{"formula": "bare Rh(111)", "case": "C atom (in C3NiO3; bonded to O and Ni) of the adsorbed product of the step Ni(CO)4 → Ni(CO)3* + CO*, coverage 1.01 per nm²", "xc": "r²SCAN on r²SCAN+rVV10 geometries", "remark": "the product may have lower forms", "atoms-in-molecules (AIM) charge on C in the ground state [e]": 1.04, "atoms-in-molecules (AIM) charge on C with the core vacancy present and its charge counted [e]": 0.42, "Bader electrons gained by the adsorbate upon core-hole creation (overestimates the charge transfer)": 0.95}
{"formula": "fluorinated monoclinic HfO2(001), with 7.6 bridging F per nm²", "case": "C atom (bonded to O and 2 C; one of 2 alike) of intact adsorbed acetylacetone (enol), coverage 0.95 per nm²", "xc": "r²SCAN on r²SCAN+rVV10 geometries", "remark": "one of several forms of this termination; the surface is metastable, as it has a lower form", "atoms-in-molecules (AIM) charge on C in the ground state [e]": 0.57, "initial-state ΔBE(C 1s) range across like atoms (max − min) [eV]": 0.09}